First-principles data

SrRhCoSi2 (strontium rhodium cobalt silicide) in I-4m2, neutral vacant Co site, 25-atom supercell, elemental reference states
functional: HSE06
remark: doubtful: it includes the strain energy of another functional's geometry
formation energy: 1.55 eV

KTlCdSiS4 in I222
functional: HSE06
volume: 24.9 Å³/atom

CrSnO4 (chromium tin oxide) in I-4m2, (100) facet, film thickness 3.8 Å
functional: r2SCAN
ionization potential: 6.54 eV

Sr2CaZn9 intermetallic in C2/m, (100) facet, film thickness 4.5 Å
functional: r2SCAN
remark: doubtful
density of states within about 0.2 eV of the Fermi level: 0.697 states/eV per atom

HfSHBr in R3m
functional: MS1
calculated smallest direct gap: 2.800 eV

Hf2Pt2GaBi intermetallic in I-42d
functional: PET-OMAD-S (machine-learned potential)
volume: 20.7 Å³/atom

BaAg2VS4 in I222, neutral Ag vacancy, 32-atom cell
functional: PBEsol
mean outward shift of the defect site's first shell of neighbours: 0.051 Å
largest shift of a host atom: 0.339 Å

radium telluride (RaTe), thin (110)-oriented layer, approximately 13 Å thick, with Sr on the outermost Ra sites
functional: PBEsol
mean distance to the nearest neighbour: 3.389 Å
height between the outermost atoms: 9.912 Å
distance from a replaced site to the nearest atom of the rest of the film: 3.240 Å

Ca3AgIn2 intermetallic in P4/mmm, (110) facet, film thickness 10.5 Å
functional: PBEsol
work function: 3.08 eV

AuInSn2 intermetallic in R3m
functional: LDA
volume: 25.1 Å³/atom

Zr3Ta2C5 (zirconium tantalum carbide) in C2/m
functional: AM05
remark: doubtful: it includes the strain energy of another functional's geometry
formation energy: -0.89 eV/atom

GdLa2O3 in P-3m1, (10-10) surface, 6.1 Å film
functional: r2SCAN
surface energy: 1.14 J/m2

Nb2Ni7 in C2/m, V substituting for Nb, 25% V
functional: MVS
density of states within about 0.4 eV of the Fermi level: 0.935 states/eV per atom

Ni3Zn2B (nickel zinc boride) in C2/m
functional: HSE06
density of states within about 0.4 eV of the Fermi level: 0.287 states/eV per atom

Ca2H3F in Pmc21
functional: HSE06
mean distance from H to its 3 nearest neighbours: 2.389 Å

BaMgLa2O5 (barium magnesium lanthanum oxide) in Immm, substitutional K impurity at the Ba site, on 1 of 5 sublattice sites
functional: HSE06
calculated widest gap near the Fermi level: 4.376 eV